Task: estimate the HSE06 result for a vacancy–vacancy defect pair (VO–VO) in B4 zinc oxide (charge +1, spin 1/2, about C1 symmetry, nucleus: Zn with 3 O at 1.93 to 1.94 Å, 3.35 Å from the atom with the most spin) (remark: this charge is never the stable one; the isotropic part lacks core polarization).
Answer: ⁶⁷Zn principal hyperfine coupling constant (smallest in magnitude) 65.2 MHz, ⁶⁷Zn principal hyperfine coupling constant (intermediate in magnitude) 65.5 MHz and ⁶⁷Zn HFC tensor eigenvalue of greatest magnitude 81.5 MHz